* ruthenium metal (Ru) in P6_3/mmc, hexagonal, interstitial N paired with Cl sitting off-centre in the Ru vacancy, 96-site supercell, 4.41 Å apart, sharing 1 host neighbour, Cl beside 4 Ru, N beside 5 Ru: DFT-r2SCAN shortest N-Ru distance 1.85 Å